With GGA-PBEsol, we obtain for a (11-20) thin film of In$_{2}$AgNi$_{2}$ (thickness of about 9 Å, with substitution of the outermost Ag by Au) an average nearest-neighbour interatomic distance of 2.558 Å, a thickness between the outermost atoms of 6.870 Å and a nearest-neighbor distance between a substituted site and the rest of the film of 2.583 Å. With GGA-PBEsol, we obtain for a (100) thin film of Zn$_{4}$ZrHf (t$_{film}$ ≈ 8 Å, surface ∥ parent {11-20}_hex, Li replacing the outermost Zn) an average nearest-neighbour interatomic distance of 2.600 Å, a thickness between the outermost atoms of 7.234 Å and a nearest-neighbor distance between a substituted site and the rest of the film of 2.726 Å. Calculations on the (110) surface plane of pyrite-type magnesium ditelluride (thickness t = 7.4 Å) with r²SCAN yield an average nearest-neighbour interatomic distance of 2.792 Å, a vertical distance between the film's topmost and bottommost nuclei of 7.243 Å and a closest atom–atom distance of 2.743 Å. Calculations on the (110) surface plane of AlNiCoTa (F-43m, No. 216) (thickness t = 6.3 Å) with r²SCAN yield an average nearest-neighbour interatomic distance of 2.470 Å, a vertical distance between the film's topmost and bottommost nuclei of 4.210 Å and a closest atom–atom distance of 2.409 Å. Calculations on a (10-10) thin film of SnPd$_{2}$Sc (thickness t ≈ 12 Å (ordered-cell indices), Pt substitution at the outermost Pd sites) with GGA-PBEsol yield an average nearest-neighbour interatomic distance of 2.654 Å, a thickness between the outermost atoms of 9.951 Å and a nearest-neighbor distance between a substituted site and the rest of the film of 2.601 Å. With GGA-PBEsol, we obtain for the (110) surface plane of Co$_{2}$VNb (P4/mmm, No. 123) (thickness t = 3.9 Å) an average nearest-neighbour interatomic distance of 2.321 Å, a vertical distance between the film's topmost and bottommost nuclei of 2.123 Å and a closest atom–atom distance of 2.244 Å. Calculations on the (101) surface plane of MgSr$_{4}$Ba$_{5}$ (P4/mmm, No. 123) (thickness t = 12.9 Å) with r²SCAN yield an average nearest-neighbour interatomic distance of 4.116 Å, a vertical distance between the film's topmost and bottommost nuclei of 13.19 Å and a closest atom–atom distance of 3.756 Å. Calculations on the (100) surface plane of NiMg$_{4}$O$_{5}$ (C2/m, No. 12) (thickness t = 17.1 Å) with r²SCAN yield an average nearest-neighbour interatomic distance of 2.026 Å, a vertical distance between the film's topmost and bottommost nuclei of 16.03 Å and a closest atom–atom distance of 1.877 Å.